- reaction [Hf(OH)₂(H₂O)₆]²⁺ + C₄H₆O₆ ⇌ [Hf(C₄H₄O₆)(H₂O)₆]²⁺ + 2 H₂O in aqueous solution, ligand, in any protonation state: L-tartrate: r²SCAN-D4/SMD//B3LYP-D4 with no outer waters (remark: not checked against measurements, and ωB97M-V/SMD's mean absolute error on binding constants is 8.1 log units) log10 of the equilibrium constant at 25 °C 7.0
- V_Si on the Si–Zr-terminated C49 ZrSi₂(001) surface, ideal bulk termination: DFT (r2SCAN) (remark: this method missed its lab check on pure metals' adatoms; a lower path may exist; this ideal face wouldn't be stable in equilibrium) migration barrier (across [100]) 2.52 eV, activation energy of diffusion, formation plus migration (across [100], stoichiometric crystal at 300 °C) 3.41 eV
- gas-phase dissociative electron attachment e⁻ + MoO2MeCl → MoO2Me⁻ + Cl: B2GP-PLYP-D3(BJ)//ωB97X-D3(BJ) (remark: not checked against measurements; a ground state's spin is unsure) thermochemical threshold energy at 0 K 2.95 eV
- subsurface C_i beneath Co/Si-terminated CoSi(100), 1.3 C nm⁻², minimum-energy site for 2.15 Å ≤ depth ≤ 4.3 Å: BEEF-vdW on rescaled rev-vdW-DF2 geometries (remark: the same calculation in rev-vdW-DF2 missed its lab check on pure metals) energy relative to C on the surface 2.09 eV
- hydrogenated amorphous silicon carbide (SiC:H) with 42% H (modelled as Si40C44H60), reaction Si-H + NH3 → Si-NH2 + H2 of one molecule with one Si-H bond, at one 1.49 Å bond picked for a low transition state, with the attacked Si bonded to 1 H and 3 C, and the leaving H to 1 Si, with the molecule beside it, before it reacts: r²SCAN+rVV10 (remark: the glass is a bond-switching model) Bader charge of the attacked Si 2.72 e, Bader charge of the leaving H -0.67 e, Bader charge of the molecule's N -1.20 e, Bader charge of the transferred H 0.40 e
- CoSi2 [Fm-3m], (100) surface, outer planes as cut: Co/Si2/Co/Si2 at depths of 0.0/1.3/2.7/4.0 Å: rev-vdW-DF2 (remark: not checked against measurements) work function 4.2 eV [measured: CoSi2 (Fm-3m): work function = 4.4 eV (approximate mid-value of reported values)]
- gas-phase dissociation phenol⁺ → C6H5O⁺ (SMILES Oc1[c]cccc1) + H: ωB97M-V//ωB97X-D3(BJ) (remark: not checked against measurements) dissociation energy at 0 K 4.93 eV
- wurtzite AlN, Al-site Y, charge 0, atom: N with 4 Al at 1.92 to 1.95 Å and 1 Y at 2.92 Å, 2.9 Å from the defect: DFT (r2SCAN) Bader charge of N (ground state) -2.40 e, change in the Bader charge of N (from the perfect crystal) 0.00 e
- neutral Cu atom interacting with a neutral Rh atom in vacuum, collision: head-on, energy: CM frame, electronic state: lowest found: scalar-relativistic LDA (remark: not checked against measurements) distance of closest approach (at 1 eV) 1.692 Å, distance of closest approach (at 3 eV) 1.619 Å, distance of closest approach (at 10 eV) 1.468 Å, distance of closest approach (at 30 eV) 1.278 Å, distance of closest approach (at 100 eV) 1.042 Å, distance of closest approach (at 300 eV) 0.820 Å
- ZrO₂:La (Pca2₁, 6.25% cation-site substitution, 1.56% of O sites vacant for charge balance), (001) thin film under -2% biaxial strain, one quasirandom Zr₃₀La₂O₆₃ supercell: r²SCAN+rVV10 (remark: not checked against measurements) lattice constant a 5.194 Å, lattice constant b 4.985 Å, lattice constant c 5.200 Å
- added sodium atom in amorphous SiOₓ at x = 1.5, net charge +1, Fermi energy at midgap, cell average over ground-state sites: DD-PBE0 on r²SCAN geometries (remark: not checked against measurements; the glass is a bond-switching model) solution energy (against a free Na atom) -2.05 eV
- WSi₂ [I4/mmm], W randomly substituted for Si, 9% of Si sites, equivalent to 5.8 per 100 total lattice sites: DFT (PBEsol) shortest distance from W to the nearest W 2.48 Å, shortest distance from W to the nearest Si 2.39 Å, shortest distance from Si to the nearest Si 2.41 Å
- bilayer of WSSe (Se-W-S from the bottom) on MoSSe (Se-Mo-S from the bottom) with its upper layer shifted 5/12 of the cell's long diagonal from AbA AbA stacking, sites lettered from the bottom, anions in capitals, strained to a common lattice, AbA BcB is at 1/3: r²SCAN+rVV10 (remark: not checked against measurements) energy relative to AbA BcB stacking 6.95 meV per unit cell, interlayer spacing between the facing atomic planes 3.265 Å, electrostatic potential step (vacuum above minus below) -1380.7 mV
- antipolar orthorhombic Pbca ZrO₂, epitaxial constraint: polar phase (111), biaxial strain -1%, orientation chosen by lowest energy for this phase: r²SCAN+rVV10 effective coordination number of Zr 6.8, mean bond length of Zr 2.144 Å, effective coordination number of O 3.4, mean bond length of O 2.142 Å
- InGaZnO₄ (amorphous), O atom (bonded to 1 In, 1 Ga and 1 Zn; 3.80 Å from the defect) at an O vacancy holding one H (charge +1; as H on metal; the missing O was bonded to 2 In and 2 Zn; nearest metals Zn at 1.9 Å, In at 2.0 Å, In at 2.4 Å, Zn at 2.5 Å and Zn at 3.8 Å): DFT (r2SCAN) (remark: such values missed their lab check; a learned potential made the glass) quadrupole coupling C_Q of ¹⁷O 4.92 MHz, field-gradient asymmetry η 0.49
- bare (0001) face of ruthenium, reaction Hf(OtBu)4 → Hf(OtBu)3* + OtBu* (Hf(OtBu)4 = tetrakis(tert-butoxo)hafnium) at a full inhibitor layer of acetylacetone (enol) (bound by Hacac → C5H7O2* + ½ H2; 2.5 per nm²), less one molecule per cell,, 1.57 nm² of surface per supercell: optB88-vdW//r²SCAN+rVV10 (remark: not checked against measurements) reaction energy (from the separated reactants to the adsorbed products) -0.69 eV
- zinc-blende AlAs [F4̄3m], Al-site Ta, charge q = 0, 2S = 2, n_def = 1×10²⁰ cm⁻³: r²SCAN + T-matrix and Boltzmann transport (remark: this method missed its lab check; leaves out scattering by the defect's spin or reorientation) reduction of the lattice thermal conductivity at 300 K 69 %, added thermal resistivity at 300 K 23 m K/kW
- free-standing (101) slab of polar orthorhombic (Pca21) Hf₀.₅Zr₀.₅O₂ with 8 cation layers, polar axis c, Hf and Zr in alternate planes, with 1 × (O replaced by N on the positive face and O replaced by F on the negative face) per 37 Å² cell: r²SCAN+rVV10 (remark: not checked against measurements) spacing between cation layers 7 and 8 (counted from the polarization's positive face) 1.652 Å
- removal of AsH₃ from gaseous AlH₃(AsH₃) to leave AlH₃: ωB97M-V//ωB97X-D3(BJ) (remark: not checked against measurements) bond dissociation energy at 0 K 0.41 eV
- the reaction NH* + O* → OH* + N* on Si-terminated Mo3Si(110): harmonic transition-state theory on r²SCAN+rVV10//rev-vdW-DF2 (remark: the same calculation in rev-vdW-DF2 missed its lab check on barriers) log10 of the forward rate constant in s⁻¹ (200 °C, per site at unit coverages) 6.4, log10 of the forward rate constant in s⁻¹ (300 °C, per site at unit coverages) 7.9, log10 of the forward rate constant in s⁻¹ (400 °C, per site at unit coverages) 8.6, log10 of the backward rate constant in s⁻¹ (300 °C, per site at unit coverages) 13.0
- β-Si₃N₄(0001) functionalized with 6.0 NH₂ and 6.0 NH per square nanometer, reaction N-SiH3* + N → N-SiH2* + NH (hydrogen abstraction by a radical; following N-H* + SiH3(NiPr2) → N-SiH3* + HNiPr2; the grafted Si is bonded to one NH of the surface), simulation box cross-sectional area: 1.50 nm2: transition-state theory on r²SCAN+rVV10 (remark: not checked against measurements) log10 of the rate of crossing the barrier in s⁻¹ (from the gas at 1 Torr, per free site, 100 °C) 2.7, log10 of the rate of crossing the barrier in s⁻¹ (from the gas at 1 Torr, per free site, 200 °C) 3.2, log10 of the rate of crossing the barrier in s⁻¹ (from the gas at 1 Torr, per free site, 300 °C) 3.5, log10 of the rate of crossing the barrier in s⁻¹ (from the gas at 1 Torr, per free site, 400 °C) 3.7, log10 of the rate constant of crossing the barrier in s⁻¹ (from the adsorbed state, 100 °C) 8.9
- interstitial Ru in amorphous La₂Si₂O₇, in charge state 0, mean value across supercells: DFT (r2SCAN) (remark: a learned potential made the glass) Bader charge of Ru (at the start of migration) 0.20 e, net spin moment (at the start of migration) 1 μB, distance from Ru to its nearest atom (at the start of migration) 2.02 Å, strain energy of the glass (at the start of migration) 0.84 eV
- gas-phase reaction In(CF3)Cl2 → InCl2 + CF3: ωB97M(2)//PBE0-D3(BJ) (remark: not checked against measurements) bond dissociation enthalpy at 298 K 231.0 kJ/mol
- gaseous SH, name: sulfanyl radical: B2GP-PLYP-D3(BJ)//ωB97X-D3(BJ) (remark: not checked against measurements) vertical ionization energy 10.30 eV, adiabatic ionization energy 10.29 eV, vertical electron affinity 2.18 eV, anion vertical detachment energy 2.18 eV